At the PET-MAD-S 1.6 (machine-learned potential) level, CsKClI (R3m) (sheared by +2.25% between the [1-100] and [0001] axes) shows an energy relative to the unstrained structure of 0.750 meV atom⁻¹ and a tangential stress of 0.253 GPa.